Calculated properties

Ba4PbO5 (I4) ((001) in-plane biaxial strain of +2%) was studied in GW (G0W0 from HSE06), where its computed direct band gap equals 4.103 eV.

LaIn2BiTe3S (Pm) was studied in DFT-PBEsol, where its cell volume per atom equals 32.3 Å^3/atom.